Simulation summary

PET-OMat-S (machine-learned potential) predicts that Cu8Ga (I4/mmm, tetragonal) (on the lattice of Pd8Ga) has a wavenumber of the lowest-lying optical phonon at the Brillouin zone centre (negative if imaginary) of 70.38 1/cm. MACE-MPA-0 (machine-learned potential) gives Ba5Bi2OSe (P4/mmm, tetragonal) a ΔEf of -1.54 eV/atom. BEEF-vdW gives zinc blende HgTe (-1.5% biaxial strain in the (001) plane) a wavenumber of the lowest-lying optical phonon at the Brillouin zone centre (negative if imaginary) of 92.16 1/cm. LDA predicts that Zr2VMo (R-3m, rhombohedral) (remark: doubtful: it includes the strain energy of another functional's geometry) has a ΔEf of 0.11 eV/atom. PBEsol predicts that Au3SbSe4 (I-42m, tetragonal) has a ΔEf of 0.06 eV/atom. HSE06+D3 gives B2Cl3I3 (Pm, monoclinic) (at 1.5 GPa) a theoretical band gap Eg of 3.84 eV. B3PW91 gives SrMg5Sb4 (P-3m1, trigonal) a theoretical lowest direct bandgap of 2.246 eV. r2SCAN predicts that La2AgSn (Fm-3m, cubic) has a mean atomic volume of 29.5 Å3/atom.